Compound & Space group & Case & Functional & Remark & ΔE_sub [eV] \\
\hline
cubic Ge1 O6 Sr2 Zr1 & #225 & Sb_{Ge} center, 1 in every 4 substituted & vdW-DF2 & - & 2.64 \\
trigonal Nb1 O9 Sr3 Ti2 & #164 & N_{O} center (next to 2 Ti), 1 in every 27 substituted & DFT (PBEsol) & - & 3.24 \\
orthorhombic Fe3 O3 Se2 Sr2 & #55 & Sb_{Se} center, 1 in every 8 substituted & r2SCAN+rVV10 & doubtful: it includes the strain energy of another functional's geometry & 2.23 \\
hexagonal C2 Si1 Ti3 & #194 & Ge_{C} center, 1 in every 16 substituted & TM & doubtful: it includes the strain energy of another functional's geometry & 3.93 \\
chalcopyrite MgSiAs2 & #122 & Zn_{Si} center, 1 in every 10 substituted & hybrid DFT (HSE06) & - & 2.02 \\
orthorhombic Cu3 P1 Se4 & #31 & Sn_{Cu} center (site 1 of 2), 1 in every 12 substituted & rVV10 & doubtful: it includes the strain energy of another functional's geometry & 0.61 \\
tetragonal Al2 N1 P1 & #115 & O_{N} center, 1 in every 8 substituted & DFT (PBEsol) & - & -2.10 \\
BaAl4O7 & C2/c & Si substituting for Al (site 2 of 2), 1 in 8 & DFT (PBEsol) & - & 2.73 \\